Relaxed structures from a DFT study of the reaction AlMe2* → AlMe* + Me* (further dissociation; following AlMe3 → AlMe2* + Me*; the grafted Al is bonded to three Pt of the surface) on bare Pt(111)

They can include metastable forms and reference structures, such as a clean host or a free molecule. Learned potentials proposed many of the starting structures, and made any amorphous part.

A slab (AlC3H9Pt64), relaxed in r2SCAN+rVV10 with the first 32 atoms held:
77
Lattice="11.1024 0 0 -5.5512 9.615 0 0 0 25" pbc="T T F"
Pt 0 1.603 6
Pt 2.776 1.603 6
Pt 5.551 1.603 6
Pt 8.327 1.603 6
Pt -1.388 4.006 6
Pt 1.388 4.006 6
Pt 4.163 4.006 6
Pt 6.939 4.006 6
Pt -2.776 6.41 6
Pt 0 6.41 6
Pt 2.776 6.41 6
Pt 5.551 6.41 6
Pt -4.163 8.814 6
Pt -1.388 8.814 6
Pt 1.388 8.814 6
Pt 4.163 8.814 6
Pt 1.388 0.801 8.266
Pt 4.163 0.801 8.266
Pt 6.939 0.801 8.266
Pt 9.715 0.801 8.266
Pt 0 3.205 8.266
Pt 2.776 3.205 8.266
Pt 5.551 3.205 8.266
Pt 8.327 3.205 8.266
Pt -1.388 5.609 8.266
Pt 1.388 5.609 8.266
Pt 4.163 5.609 8.266
Pt 6.939 5.609 8.266
Pt -2.776 8.012 8.266
Pt 0 8.012 8.266
Pt 2.776 8.012 8.266
Pt 5.551 8.012 8.266
Pt 5.553 0.003 10.509
Pt 8.319 0.025 10.547
Pt 11.097 0 10.501
Pt 1.385 2.403 10.497
Pt 4.182 2.407 10.512
Pt -0.002 4.801 10.5
Pt 2.786 4.801 10.509
Pt 5.556 4.815 10.547
Pt 8.324 4.803 10.51
Pt -1.392 7.209 10.499
Pt 1.397 7.216 10.498
Pt 4.176 7.2 10.529
Pt 6.919 7.196 10.538
Pt -2.777 9.612 10.501
Pt 6.956 2.394 10.586
Pt 9.682 2.394 10.552
Pt 5.48 1.545 12.836
Pt 0.013 1.613 12.769
Pt 2.756 1.6 12.786
Pt -1.367 4.028 12.787
Pt 1.394 4.005 12.789
Pt 4.157 3.999 12.807
Pt 6.953 4.08 12.826
Pt -2.759 6.424 12.789
Pt 0.005 6.404 12.786
Pt 2.767 6.402 12.786
Pt -4.16 8.819 12.778
Pt -1.397 8.794 12.792
Pt 1.371 8.784 12.789
Pt 4.151 8.801 12.759
Pt 5.543 6.433 12.992
Pt 8.347 1.591 13.087
Al 6.52 2.637 14.678
C 5.508 6.495 15.046
C 8.784 1.333 15.114
H 9.73 0.793 15.164
H 4.657 5.906 15.391
H 6.446 6.079 15.415
H 5.405 7.535 15.356
H 8.027 0.724 15.616
H 8.925 2.29 15.623
C 6.181 2.865 16.572
H 5.235 3.395 16.703
H 6.103 1.903 17.084
H 6.967 3.448 17.058

A slab (AlC3H9Pt64), relaxed in r2SCAN+rVV10 with the first 32 atoms held:
77
Lattice="11.1024 0 0 -5.5512 9.615 0 0 0 25" pbc="T T F"
Pt 0 1.603 6
Pt 2.776 1.603 6
Pt 5.551 1.603 6
Pt 8.327 1.603 6
Pt -1.388 4.006 6
Pt 1.388 4.006 6
Pt 4.163 4.006 6
Pt 6.939 4.006 6
Pt -2.776 6.41 6
Pt 0 6.41 6
Pt 2.776 6.41 6
Pt 5.551 6.41 6
Pt -4.163 8.814 6
Pt -1.388 8.814 6
Pt 1.388 8.814 6
Pt 4.163 8.814 6
Pt 1.388 0.801 8.266
Pt 4.163 0.801 8.266
Pt 6.939 0.801 8.266
Pt 9.715 0.801 8.266
Pt 0 3.205 8.266
Pt 2.776 3.205 8.266
Pt 5.551 3.205 8.266
Pt 8.327 3.205 8.266
Pt -1.388 5.609 8.266
Pt 1.388 5.609 8.266
Pt 4.163 5.609 8.266
Pt 6.939 5.609 8.266
Pt -2.776 8.012 8.266
Pt 0 8.012 8.266
Pt 2.776 8.012 8.266
Pt 5.551 8.012 8.266
Pt 5.552 0.014 10.542
Pt 1.389 2.397 10.488
Pt 4.19 2.39 10.528
Pt -0.009 4.794 10.494
Pt 2.778 4.797 10.492
Pt 5.558 4.802 10.536
Pt 8.316 4.776 10.533
Pt -1.398 7.198 10.499
Pt 1.39 7.214 10.489
Pt 4.176 7.187 10.519
Pt 6.92 7.177 10.542
Pt -2.779 9.6 10.495
Pt 5.546 9.606 10.497
Pt 8.322 0.02 10.551
Pt 6.934 2.378 10.625
Pt 9.682 2.395 10.557
Pt 0.033 1.563 12.765
Pt 2.751 1.576 12.768
Pt -1.279 4.027 12.834
Pt 1.409 3.99 12.784
Pt 4.121 3.988 12.78
Pt -2.776 6.4 12.792
Pt 0.01 6.396 12.782
Pt 2.76 6.39 12.784
Pt -4.161 8.788 12.781
Pt -1.403 8.773 12.776
Pt 1.36 8.754 12.788
Pt 4.168 8.756 12.757
Pt 6.83 4.018 12.86
Pt 8.331 1.49 13.02
Pt 5.474 1.555 13.015
Pt 5.528 6.399 12.993
Al 8.355 3.435 14.536
C 5.186 1.492 15.049
C 5.473 6.463 15.046
C 8.52 1.219 15.114
H 9.531 0.881 15.337
H 4.133 1.659 15.277
H 4.79 7.259 15.345
H 5.491 0.509 15.412
H 7.772 0.471 15.371
H 5.117 5.5 15.411
H 6.482 6.669 15.406
H 5.781 2.283 15.512
H 8.32 2.015 15.897

A slab (AlC3H9Pt64), relaxed in r2SCAN+rVV10 with the first 32 atoms held:
77
Lattice="11.1024 0 0 -5.5512 9.615 0 0 0 25" pbc="T T F"
Pt 0 1.603 6
Pt 2.776 1.603 6
Pt 5.551 1.603 6
Pt 8.327 1.603 6
Pt -1.388 4.006 6
Pt 1.388 4.006 6
Pt 4.163 4.006 6
Pt 6.939 4.006 6
Pt -2.776 6.41 6
Pt 0 6.41 6
Pt 2.776 6.41 6
Pt 5.551 6.41 6
Pt -4.163 8.814 6
Pt -1.388 8.814 6
Pt 1.388 8.814 6
Pt 4.163 8.814 6
Pt 1.388 0.801 8.266
Pt 4.163 0.801 8.266
Pt 6.939 0.801 8.266
Pt 9.715 0.801 8.266
Pt 0 3.205 8.266
Pt 2.776 3.205 8.266
Pt 5.551 3.205 8.266
Pt 8.327 3.205 8.266
Pt -1.388 5.609 8.266
Pt 1.388 5.609 8.266
Pt 4.163 5.609 8.266
Pt 6.939 5.609 8.266
Pt -2.776 8.012 8.266
Pt 0 8.012 8.266
Pt 2.776 8.012 8.266
Pt 5.551 8.012 8.266
Pt 5.554 0.014 10.541
Pt 8.325 0.02 10.55
Pt 1.39 2.399 10.489
Pt 4.192 2.391 10.528
Pt -0.009 4.794 10.497
Pt 2.779 4.797 10.493
Pt 5.559 4.803 10.534
Pt 8.318 4.778 10.532
Pt -1.396 7.199 10.499
Pt 1.392 7.215 10.488
Pt 4.177 7.189 10.52
Pt 6.921 7.179 10.543
Pt -2.778 9.601 10.496
Pt 5.549 9.607 10.498
Pt 6.935 2.378 10.622
Pt 9.684 2.396 10.557
Pt 0.038 1.565 12.765
Pt 2.756 1.58 12.769
Pt -1.277 4.031 12.835
Pt 1.413 3.993 12.786
Pt 4.126 3.99 12.779
Pt -2.772 6.407 12.791
Pt 0.015 6.399 12.783
Pt 2.763 6.392 12.785
Pt -4.156 8.791 12.781
Pt -1.397 8.777 12.777
Pt 1.366 8.758 12.786
Pt 4.173 8.758 12.759
Pt 6.837 4.02 12.853
Pt 8.338 1.495 13.019
Pt 5.479 1.557 13.013
Pt 5.531 6.4 12.995
Al 8.353 3.443 14.54
C 5.199 1.492 15.048
C 5.483 6.427 15.049
C 8.525 1.232 15.114
H 7.855 0.402 15.339
H 4.136 1.587 15.275
H 5.57 0.536 15.419
H 9.557 0.995 15.371
H 5.284 5.414 15.4
H 6.453 6.777 15.404
H 4.685 7.099 15.365
H 5.736 2.328 15.503
H 8.194 1.991 15.884

A slab (AlC3H9Pt64), relaxed in r2SCAN+rVV10 with the first 32 atoms held:
77
Lattice="11.1024 0 0 -5.5512 9.615 0 0 0 25" pbc="T T F"
Pt 0 1.603 6
Pt 2.776 1.603 6
Pt 5.551 1.603 6
Pt 8.327 1.603 6
Pt -1.388 4.006 6
Pt 1.388 4.006 6
Pt 4.163 4.006 6
Pt 6.939 4.006 6
Pt -2.776 6.41 6
Pt 0 6.41 6
Pt 2.776 6.41 6
Pt 5.551 6.41 6
Pt -4.163 8.814 6
Pt -1.388 8.814 6
Pt 1.388 8.814 6
Pt 4.163 8.814 6
Pt 1.388 0.801 8.266
Pt 4.163 0.801 8.266
Pt 6.939 0.801 8.266
Pt 9.715 0.801 8.266
Pt 0 3.205 8.266
Pt 2.776 3.205 8.266
Pt 5.551 3.205 8.266
Pt 8.327 3.205 8.266
Pt -1.388 5.609 8.266
Pt 1.388 5.609 8.266
Pt 4.163 5.609 8.266
Pt 6.939 5.609 8.266
Pt -2.776 8.012 8.266
Pt 0 8.012 8.266
Pt 2.776 8.012 8.266
Pt 5.551 8.012 8.266
Pt 5.552 0.015 10.541
Pt 8.322 0.021 10.548
Pt 1.389 2.399 10.489
Pt 4.191 2.392 10.529
Pt -0.01 4.794 10.496
Pt 2.779 4.797 10.493
Pt 5.559 4.803 10.537
Pt 8.316 4.778 10.533
Pt -1.397 7.199 10.498
Pt 1.391 7.214 10.488
Pt 4.176 7.188 10.519
Pt 6.92 7.18 10.542
Pt -2.779 9.602 10.495
Pt 5.546 9.608 10.497
Pt 6.934 2.38 10.626
Pt 9.682 2.397 10.557
Pt 0.033 1.567 12.765
Pt 2.752 1.58 12.769
Pt -1.28 4.032 12.835
Pt 1.41 3.993 12.786
Pt 4.123 3.992 12.782
Pt -2.776 6.406 12.791
Pt 0.011 6.399 12.782
Pt 2.76 6.392 12.784
Pt -4.161 8.792 12.78
Pt -1.402 8.776 12.776
Pt 1.361 8.757 12.784
Pt 4.168 8.761 12.756
Pt 6.833 4.022 12.86
Pt 8.33 1.494 13.017
Pt 5.474 1.558 13.016
Pt 5.528 6.403 12.993
Al 8.356 3.434 14.538
C 5.471 6.47 15.045
C 8.517 1.217 15.111
C 5.187 1.491 15.051
H 9.529 0.882 15.337
H 4.144 1.71 15.281
H 4.782 7.261 15.344
H 5.441 0.49 15.401
H 7.771 0.465 15.365
H 5.122 5.503 15.408
H 6.478 6.682 15.405
H 5.821 2.244 15.524
H 8.312 2.011 15.895

A slab (AlC3H9Pt64), relaxed in r2SCAN+rVV10 with the first 32 atoms held:
77
Lattice="11.1024 0 0 -5.5512 9.615 0 0 0 25" pbc="T T F"
Pt 0 1.602 6
Pt 2.776 1.602 6
Pt 5.551 1.602 6
Pt 8.327 1.602 6
Pt -1.388 4.006 6
Pt 1.388 4.006 6
Pt 4.163 4.006 6
Pt 6.939 4.006 6
Pt -2.776 6.41 6
Pt 0 6.41 6
Pt 2.776 6.41 6
Pt 5.551 6.41 6
Pt -4.163 8.814 6
Pt -1.388 8.814 6
Pt 1.388 8.814 6
Pt 4.163 8.814 6
Pt 1.388 0.801 8.266
Pt 4.163 0.801 8.266
Pt 6.939 0.801 8.266
Pt 9.715 0.801 8.266
Pt 0 3.205 8.266
Pt 2.776 3.205 8.266
Pt 5.551 3.205 8.266
Pt 8.327 3.205 8.266
Pt -1.388 5.609 8.266
Pt 1.388 5.609 8.266
Pt 4.163 5.609 8.266
Pt 6.939 5.609 8.266
Pt -2.776 8.012 8.266
Pt 0 8.012 8.266
Pt 2.776 8.012 8.266
Pt 5.551 8.012 8.266
Pt 1.403 2.393 10.491
Pt 4.183 2.416 10.492
Pt 6.957 2.395 10.533
Pt -2.756 4.794 10.515
Pt -0.007 4.778 10.518
Pt 2.783 4.818 10.504
Pt 5.558 4.834 10.523
Pt -1.383 7.198 10.506
Pt 1.398 7.209 10.498
Pt 4.188 7.226 10.549
Pt 6.933 7.187 10.546
Pt -5.536 9.604 10.515
Pt -2.764 9.605 10.507
Pt 0.003 9.606 10.5
Pt 8.343 0.015 10.563
Pt 9.699 2.372 10.585
Al 8.121 1.581 12.707
Pt 0.179 1.599 12.767
Pt 2.843 1.599 12.786
Pt 5.551 1.58 12.781
Pt -1.392 3.905 12.842
Pt 1.431 4.012 12.775
Pt 4.202 4.006 12.777
Pt 6.949 4.005 12.761
Pt -2.738 6.372 12.787
Pt 0.014 6.365 12.783
Pt 2.79 6.435 12.774
Pt -4.108 8.787 12.783
Pt -1.355 8.781 12.786
Pt 1.381 8.802 12.776
Pt 4.182 8.878 12.825
Pt 5.569 6.422 13
Pt 9.527 1.542 14.637
C 5.56 6.413 15.052
H 6.241 5.633 15.392
H 4.543 6.209 15.388
H 5.894 7.393 15.397
H 3.467 8.754 15.559
H -1.698 3.9 15.735
C 9.092 0.117 16.038
C 9.021 2.929 16.058
H 7.932 2.965 16.128
H 8.154 0.362 16.538
H 9.918 0.131 16.755
H 9.455 2.645 17.018
